DFT results

DFT-r2SCAN predicts that the titanium germanide Ti5Ge4 (Pnma) has a bare plasma frequency ω_pl of 1.61 eV, a square root of the mean-square Fermi velocity of 1.73 ×10⁵ m/s, a resistivity–mean free path product (ρλ) of 35.9 ×10⁻¹⁶ Ω m², a minimum plasma frequency of 1.52 eV, a maximum plasma frequency of 1.74 eV and a ρλ product along the best axis of 31.9 ×10⁻¹⁶ Ω m².
DFT-r2SCAN predicts that the barium nickel silicide Ba2Ni5Si4 (C2/m) has an average Bader volume of Ba of 27.2 Å³, an average Bader volume of Ni of 14.8 Å³ and an average Bader volume of Si of 18.1 Å³.
DFT-r2SCAN gives the tantalum niobium antimonide TaNb2Sb (P42/mmc) a bare plasma frequency ω_pl of 2.42 eV, a square root of the mean-square Fermi velocity of 3.65 ×10⁵ m/s, a resistivity–mean free path product (ρλ) of 32.0 ×10⁻¹⁶ Ω m², a minimum plasma frequency of 2.39 eV, a maximum plasma frequency of 2.44 eV and a ρλ product along the best axis of 31.4 ×10⁻¹⁶ Ω m².
DFT-r2SCAN gives the yttrium iridium silicide YIr6Si4 (P-6m2) a calculated bandgap energy of 0.00 eV.